{"compound": "polar orthorhombic hafnium oxide", "space_group": "Pca21", "system": "Si–F complex (Si_Hf–F_O), charge 0, spin 1/2, on the O site with 3 Hf at a mean 2.10 Å, about C1 symmetry, nucleus: O with 3 Hf at 2.06 to 2.11 Å, 3.0 Å from the atom with the most spin", "method": "DD-PBE0 on HSE06 geometries", "remark": "this charge is never the stable one; the electron may be partly the host's own", "isotropic ¹⁷O hyperfine constant A_iso [MHz]": -28.9, "anisotropic ¹⁷O hyperfine coupling constant b (A∥ = a + 2b) [MHz]": -3.71, "¹⁷O quadrupolar coupling constant C_Q [MHz]": 1.49, "spin density integrated over the atom's Voronoi cell [electrons]": 0.048}
{"compound": "monoclinic zirconia", "system": "Si–Cl complex (Si_Zr–Cl_O), charge 0, spin 1/2, on the O site with 3 Zr at a mean 2.09 Å, about C1 symmetry, nucleus: O with 4 Zr at 2.12 to 2.31 Å, 2.12 Å from the atom with the most spin", "method": "DD-PBE0 on HSE06 geometries", "remark": "this charge is never the stable one", "isotropic ¹⁷O hyperfine constant A_iso [MHz]": 1.22, "anisotropic ¹⁷O hyperfine coupling constant b (A∥ = a + 2b) [MHz]": -6.40, "¹⁷O quadrupolar coupling constant C_Q [MHz]": 0.28, "spin density integrated over the atom's Voronoi cell [electrons]": 0.073}
{"compound": "alpha-Al2O3", "space_group": "R-3c", "system": "Re on Al's site, charge +1, spin 3/2, about C3 symmetry, nucleus: O with 3 Al at 1.88 to 2.07 Å and 1 Re at 2.02 Å, 2.02 Å from the atom with the most spin, mean of 3 alike", "method": "DD-PBE0 on HSE06 geometries", "isotropic ¹⁷O hyperfine constant A_iso [MHz]": -1.43, "anisotropic ¹⁷O hyperfine coupling constant b (A∥ = a + 2b) [MHz]": 2.21, "¹⁷O quadrupolar coupling constant C_Q [MHz]": 2.86, "spin density integrated over the atom's Voronoi cell [electrons]": 0.079}
{"compound": "hafnon (hafnium silicate)", "system": "N–F complex (N_O–F_O), charge -1, spin 1/2, about Cs symmetry, nucleus: O with 1 Si at 1.65 Å and 2 Hf at 2.08 to 2.25 Å, 1.65 Å from the atom with the most spin, mean of 2 alike", "method": "PBEsol on HSE06 geometries", "remark": "this charge is never the stable one", "isotropic ¹⁷O hyperfine constant A_iso [MHz]": -32.1, "anisotropic ¹⁷O hyperfine coupling constant b (A∥ = a + 2b) [MHz]": -6.43, "spin density integrated over the atom's Voronoi cell [electrons]": 0.046}
{"compound": "periclase (magnesium oxide)", "system": "Tc incorporated on the Mg sublattice (Tc_Mg), charge 0, spin 1/2, about D4h symmetry, nucleus: O with 5 Mg at 2.07 to 2.12 Å and 1 Tc at 2.15 Å, 2.15 Å from the atom with the most spin, mean of 4 alike", "method": "PBEsol on HSE06 geometries", "isotropic ¹⁷O hyperfine constant A_iso [MHz]": 0.41, "anisotropic ¹⁷O hyperfine coupling constant b (A∥ = a + 2b) [MHz]": -6.62, "¹⁷O quadrupolar coupling constant C_Q [MHz]": -2.36, "spin density integrated over the atom's Voronoi cell [electrons]": 0.046}
{"compound": "beta-gallium oxide", "space_group": "C2/m", "system": "Li–Al complex (Li_Ga–Al_Ga), charge +1, spin 3/2, on the Ga site with 4 O at a mean 1.84 Å and the Ga site with 6 O at a mean 2.00 Å, about C1 symmetry, nucleus: O with 2 Ga at 1.89 to 2.01 Å and 1 Li at 1.93 Å, 3.05 Å from the atom with the most spin", "method": "HSE06", "remark": "the ground state is unsure", "isotropic ¹⁷O hyperfine constant A_iso [MHz]": -20.2, "anisotropic ¹⁷O hyperfine coupling constant b (A∥ = a + 2b) [MHz]": -41.7, "¹⁷O quadrupolar coupling constant C_Q [MHz]": -12.2, "electric field gradient asymmetry parameter": 0.51, "spin density integrated over the atom's Voronoi cell [electrons]": 0.819, "l = 0 projected spin population in the atom's PAW sphere [electrons]": 0.013}
{"compound": "rutile GeO2", "space_group": "P42/mnm", "system": "Ni on Ge's site, charge -1, spin 1/2, about D2h symmetry, nucleus: O with 2 Ge at 1.81 Å and 1 Ni at 2.00 Å, 2.0 Å from the atom with the most spin, mean of 2 alike", "method": "r2SCAN on HSE06 geometries", "remark": "in a test radical the isotropic part was over 25% off the all-electron value", "isotropic ¹⁷O hyperfine constant A_iso [MHz]": -94.4, "anisotropic ¹⁷O hyperfine coupling constant b (A∥ = a + 2b) [MHz]": -12.0}
{"compound": "HfZrO4", "space_group": "Pc", "system": "La on Hf's site next to Y on Hf's site, polar orthorhombic phase, Hf and Zr in alternate (001) planes, charge -1, spin 1/2, about C1 symmetry, nucleus: O with 2 Hf at 2.05 to 2.14 Å and 1 Zr at 2.16 Å, 4.58 Å from the atom with the most spin", "method": "PBEsol on HSE06 geometries", "remark": "this charge is never the stable one", "isotropic ¹⁷O hyperfine constant A_iso [MHz]": -3.23, "anisotropic ¹⁷O hyperfine coupling constant b (A∥ = a + 2b) [MHz]": -7.60, "¹⁷O quadrupolar coupling constant C_Q [MHz]": 1.08, "spin density integrated over the atom's Voronoi cell [electrons]": 0.048}